Computed values

We ran r²SCAN on HfCo4Pd in F-43m and found that its real dielectric function ε<sub>1</sub>(633 nm) is -6.4 and its ε<sub>2</sub> at 633 nm is 18.
When tetragonal HfRhAu in P4/nmm is calculated with r²SCAN, the real dielectric function ε<sub>1</sub>(633 nm) is 7.7 and the ε<sub>2</sub> at 633 nm is 8.9.
When tetragonal YScAs in I4/mmm is calculated with r²SCAN, the real dielectric function ε<sub>1</sub>(633 nm) is 2.7 and the ε<sub>2</sub> at 633 nm is 10.
When orthorhombic SrCuSn<sub>3</sub> in Cmcm is calculated with r²SCAN, the real dielectric function ε<sub>1</sub>(633 nm) is -3.8 and the ε<sub>2</sub> at 633 nm is 19.
We ran r²SCAN on orthorhombic Mg<sub>6</sub>Pt<sub>2</sub>Ga in Immm and found that its real dielectric function ε<sub>1</sub>(633 nm) is -18 and its ε<sub>2</sub> at 633 nm is 16.
We ran r²SCAN on orthorhombic YRhGe in Pnma and found that its real dielectric function ε<sub>1</sub>(633 nm) is 6.8 and its ε<sub>2</sub> at 633 nm is 14.
When ZrTa2AlC2 in P63/mmc is calculated with r²SCAN, the real dielectric function ε<sub>1</sub>(633 nm) is 2.9 and the ε<sub>2</sub> at 633 nm is 20.
When orthorhombic La<sub>3</sub>Zn<sub>8</sub>In<sub>3</sub> in Immm is calculated with r²SCAN, the real dielectric function ε<sub>1</sub>(633 nm) is -8.7 and the ε<sub>2</sub> at 633 nm is 22.
When tetragonal Rh<sub>2</sub>TaSi in I4/mmm is calculated with r²SCAN, the real dielectric function ε<sub>1</sub>(633 nm) is 8.0 and the ε<sub>2</sub> at 633 nm is 23.
We ran r²SCAN on Ti5Mn4Ru in P4/mmm and found that its real dielectric function ε<sub>1</sub>(633 nm) is 5.8 and its ε<sub>2</sub> at 633 nm is 18.
We ran r²SCAN on ZrTi2Co in Pnma and found that its real dielectric function ε<sub>1</sub>(633 nm) is 6.9 and its ε<sub>2</sub> at 633 nm is 29.
When orthorhombic HfZr<sub>2</sub>Pt in Imm2 is calculated with r²SCAN, the real dielectric function ε<sub>1</sub>(633 nm) is -6.2 and the ε<sub>2</sub> at 633 nm is 22.
We ran r²SCAN on orthorhombic SrZn<sub>2</sub> in Imma and found that its real dielectric function ε<sub>1</sub>(633 nm) is -5.0 and its ε<sub>2</sub> at 633 nm is 23.
When cubic PdAu in Pm-3m is calculated with r²SCAN, the real dielectric function ε<sub>1</sub>(633 nm) is -11 and the ε<sub>2</sub> at 633 nm is 16.
We ran r²SCAN on tetragonal Ba<sub>2</sub>PdO<sub>4</sub> in I4/mmm and found that its real dielectric function ε<sub>1</sub>(633 nm) is 1.5 and its ε<sub>2</sub> at 633 nm is 4.2.
We ran r²SCAN on tetragonal HfZrTa<sub>2</sub>Sn<sub>2</sub> in I4mm and found that its real dielectric function ε<sub>1</sub>(633 nm) is 1.1 and its ε<sub>2</sub> at 633 nm is 21.
We ran r²SCAN on Sc3NiPd2 in P4/mmm and found that its real dielectric function ε<sub>1</sub>(633 nm) is -3.4 and its ε<sub>2</sub> at 633 nm is 7.3.
We ran r²SCAN on hexagonal ZrPdIn in P6<sub>3</sub>/mmc and found that its real dielectric function ε<sub>1</sub>(633 nm) is -3.5 and its ε<sub>2</sub> at 633 nm is 22.
When monoclinic Sb<sub>2</sub>Se in C2/m is calculated with r²SCAN+rVV10, the real dielectric function ε<sub>1</sub>(633 nm) is -3.0 and the ε<sub>2</sub> at 633 nm is 17.
When tetragonal PdCuAgAu in P4mm is calculated with r²SCAN, the real dielectric function ε<sub>1</sub>(633 nm) is -11 and the ε<sub>2</sub> at 633 nm is 14.
We ran r²SCAN on tetragonal Y<sub>2</sub>Rh<sub>4</sub>SnGe<sub>3</sub> in P-4m2 and found that its real dielectric function ε<sub>1</sub>(633 nm) is -4.2 and its ε<sub>2</sub> at 633 nm is 17.
We ran r²SCAN on tetragonal Y<sub>2</sub>Rh<sub>5</sub>AgGe<sub>2</sub> in P4/mbm and found that its real dielectric function ε<sub>1</sub>(633 nm) is -4.4 and its ε<sub>2</sub> at 633 nm is 25.
When NdRh₃B₂ in P6/mmm, no. 191 is calculated with r²SCAN, the real dielectric function ε<sub>1</sub>(633 nm) is -3.6 and the ε<sub>2</sub> at 633 nm is 17.
When tetragonal YCu<sub>4</sub>P<sub>2</sub> in P4<sub>2</sub>/mnm is calculated with r²SCAN, the real dielectric function ε<sub>1</sub>(633 nm) is 5.6 and the ε<sub>2</sub> at 633 nm is 13.
When ScNi2B2C in I4/mmm is calculated with r²SCAN, the real dielectric function ε<sub>1</sub>(633 nm) is 1.4 and the ε<sub>2</sub> at 633 nm is 18.
We ran r²SCAN on monoclinic Ca<sub>2</sub>AgZn in P2<sub>1</sub>/m and found that its real dielectric function ε<sub>1</sub>(633 nm) is -10 and its ε<sub>2</sub> at 633 nm is 8.4.
We ran r²SCAN+U on cubic Sr<sub>2</sub>FeRhO<sub>6</sub> in Fm-3m and found that its real dielectric function ε<sub>1</sub>(633 nm) is 3.6 and its ε<sub>2</sub> at 633 nm is 4.0.
When orthorhombic YIn in Pnma is calculated with r²SCAN, the real dielectric function ε<sub>1</sub>(633 nm) is -3.3 and the ε<sub>2</sub> at 633 nm is 21.
We ran r²SCAN on monoclinic La<sub>2</sub>Ni<sub>2</sub>Cu<sub>3</sub> in C2/m and found that its real dielectric function ε<sub>1</sub>(633 nm) is -1.8 and its ε<sub>2</sub> at 633 nm is 18.
When tetragonal Cu<sub>3</sub>SiSe<sub>4</sub> in I-42m is calculated with r²SCAN, the real dielectric function ε<sub>1</sub>(633 nm) is 5.2 and the ε<sub>2</sub> at 633 nm is 0.52.
When cubic HfWMn<sub>2</sub> in Fm-3m is calculated with r²SCAN, the real dielectric function ε<sub>1</sub>(633 nm) is 18 and the ε<sub>2</sub> at 633 nm is 41.
When monoclinic Sr<sub>2</sub>GaSn<sub>2</sub> in C2/m is calculated with r²SCAN, the real dielectric function ε<sub>1</sub>(633 nm) is 8.6 and the ε<sub>2</sub> at 633 nm is 19.